Calculated properties

ThHg₃ (P6₃/mmc) by linear response in r2SCAN → e-ph coupling parameter λ from the r²SCAN meta-GGA 0.48
CsAgCdTeSe(100) slab (Pnma) by r2SCAN+rVV10 → ionization potential 2.83 eV
Na3WSb3Te2O18 (P3) by hybrid DFT (HSE06) → computed E_g (direct) 3.31 eV
LaNdAl₂O₆ (R32) by hybrid DFT (HSE06) (remark: 4f moments left out) → magnetization M 0.00 μ_B/atom
Rh5SnSi2 (I4/mcm) by DFT (PBEsol) → cell volume per atom 14.1 Å³/atom
ZnSb₂Te (R3m) by hybrid DFT (HSE06) → computed E_g 0.16 eV
PdPb₃Bi₂ (P4/nmm) by DFT (r2SCAN) → ω_log (r2SCAN) 4.2 meV, clean-limit London penetration depth (r2SCAN) 51 nm, ξ_clean (r²SCAN) 60 nm, superconducting gap variation over the Fermi surface (r2SCAN) 28 %, r2SCAN-calculated λ × mean-squared phonon energy 48 meV²
Ti₂CN (R-3m) by DFT (r2SCAN) → bulk modulus 281 GPa
ZnGaAl (P3m1) by isotropic Eliashberg theory in r2SCAN → T_c (isotropic Migdal–Eliashberg) 3.9 K
MgBeSi (P6₃/mmc) by DFT (r2SCAN) → cell volume per atom 15.5 Å³/atom
Th2Ni2InBi (I-42d) by DFT (r2SCAN) → magnetization M 0.00 μ_B/atom
perovskite SrHfS₃ (Pnma), wavelength: 546, thickness: 2000, diameter: 80, bias: 5, gap: HSE06, bands: semilocal by HSE06, with r2SCAN's spin-orbit correction → computed photodiode E_g 2.21 eV
SrSn₄Te₅ (I4) by r2SCAN+rVV10 → magnetization M 0.00 μ_B/atom
ZnBe₇O₈ (P-42m) by DFT (r2SCAN) → mass per unit volume 3.60 g/cm3, formation energy with respect to competing phases 67 meV atom⁻¹, cohesive energy per atom 5.92 eV per atom
Pb₄Sn₂NbAsO₁₃(101) slab (C2) by DFT (r2SCAN) → surface energy 0.85 J m⁻²
Na₃CaFe₂(PO₄)₃ (P-1) by r2SCAN+U → mass per unit volume 3.46 g/cm3, formation energy with respect to competing phases 15 meV atom⁻¹
LaBiFe₂O₆ (R3) by HSE06, on the structure from r2SCAN+U → high-frequency dielectric constant 5.87
BiRhTe (P2₁3), temperature: 300 by Boltzmann equation in r2SCAN+rVV10 → directionally averaged lattice thermal conductivity κ_L at 300 K from the r2SCAN phonon BTE 10.98 W/(m K), smallest principal value of the lattice thermal conductivity tensor at 300 K from the Boltzmann transport equation with r²SCAN 10.98 W/(m K), lattice thermal conductivity anisotropy ratio κ_max/κ_min at 300 K (BTE, r2SCAN) 1.00, ⟨Γ/ω⟩ (phonon BTE, r2SCAN, 300 K) 0.35 %, relative coherence contribution to the lattice thermal conductivity at 300 K (BTE, r2SCAN) 0.76 %
Ti₅Sn₂H₈ (P4/mmm) by PBEsol with the coupling to phonons → γ 26.37 mJ/(mol K²)
FeF₂ (P4₂/mnm), temperature: 300, grain: 50 by Boltzmann equation in PET-OMat, on a structure that the potential relaxed and DFT didn't → ratio of coherences' conductivity κ_C to total lattice thermal conductivity at 300 K (Boltzmann equation, machine-learned force field) 3.13 %, four-phonon scattering fraction for heat-carrying phonons at 300 K (BTE, MLIP) 9.1 %, Λ_50 at 300 K (phonon BTE, MLIP) 15.1 nm, lattice contribution to the a-axis thermal conductivity at 300 K (MLFF + BTE) 8.16 W/(m K), BTE-calculated LTC along the b axis at 300 K using a machine-learning force field (MLFF) 8.16 W/(m K), c-axis lattice thermal conductivity at 300 K from the Boltzmann transport equation with a machine-learned potential 11.08 W/(m K)
Zr₃TiNb₄O₁₂N₄ (P1) by hybrid DFT (HSE06) → cell volume per atom 10.7 Å³/atom
ZnMoN₂ (R3m) by r2SCAN with the gap of HSE06, with independent particles → thin-film extinction coefficient (k) at λ = 193 nm 2.35, Re(ñ) of the film at 193 nm 2.83
LaSbS₄ (I4₁/a) by an independent-particle absorption spectrum (r2SCAN, shifted to HSE06's gap) → computed optical absorption edge minus bandgap 0.37 eV
AlCl₃ (R-3c), temperature: 300 by Boltzmann equation in r2SCAN → Tr(κ_L)/3 (r2SCAN, T = 300 K) 4.6 W/(m K), smallest principal value of the lattice thermal conductivity tensor at 300 K from the Boltzmann transport equation with r²SCAN 3.81 W/(m K), lattice thermal conductivity anisotropy ratio κ_max/κ_min at 300 K (BTE, r2SCAN) 1.62, ⟨Γ/ω⟩ (phonon BTE, r2SCAN, 300 K) 3.19 %, relative coherence contribution to the lattice thermal conductivity at 300 K (BTE, r2SCAN) 9.24 %